r2SCAN+rVV10 gives NpYNa2Se4 in P2/m, monoclinic an Y-site V_zz of 0.93 ×10²¹ V/m² and a η_Q(Y) of 0.03.

r2SCAN gives In3Hf in I4/mmm, tetragonal a product of resistivity and electron mean free path along the least favourable axis of 19.3 ×10⁻¹⁶ Ω m².

r2SCAN+rVV10 predicts that Y3AsTe2 in P-3m1, trigonal has a theoretical energy gap of 0.0 eV.

r2SCAN predicts that Ir3AgO9 in P2_1/m, monoclinic has a product of resistivity and electron mean free path along the least favourable axis of 61.5 ×10⁻¹⁶ Ω m².

r2SCAN+U gives Ni2BaF6 in P-31m, trigonal a Ba 5p orbital occupancy per atom of 6.0, an occupied Ba 5p band centre relative to the VBM of -9.81 eV, a Ni 3d orbital occupancy per atom of 8.1, an occupied Ni 3d band centre relative to the VBM of -1.62 eV, a F 2p orbital occupancy per atom of 5.8 and an occupied F 2p band centre relative to the VBM of -2.96 eV.

r2SCAN+U predicts that NiTiMoO6 in P42nm has an energy separation to the next valence band of the same spin of 0.07 eV.

r2SCAN+U+rVV10 predicts that FeHgCl2 in C2/m, monoclinic has a theoretical energy gap of 0.6 eV.

r2SCAN predicts that TiTaV4 in F-43m has a net spin moment of 0.2 μ_B/atom.

r2SCAN gives Ta2CaK2O7 in I4/mmm, tetragonal a theoretical energy gap of 2.6 eV.

r2SCAN predicts that Ba2Pt4Sn3As in P-4m2 has a size of the As NMR quadrupolar coupling C_Q of 71.9 MHz and a max. NQR freq. (As) of 36.0 MHz.

r2SCAN + spin-orbit coupling predicts that C17H19MnO2 in P-1, triclinic has a valence-band spin-splitting energy of 0.00 meV, a spin-splitting parameter α of the valence band of 0.00 eV Å, a spin splitting Δ_CB of 0.00 meV and a conduction-band spin-splitting constant α of 0.00 eV Å.

r2SCAN gives OsLaRb2O6 in Fm-3m, cubic an abs(m_spin) on Os (SOC) of 0.34 μB and a spin contribution to the total magnetic moment with SOC of 0.79 μB per formula unit.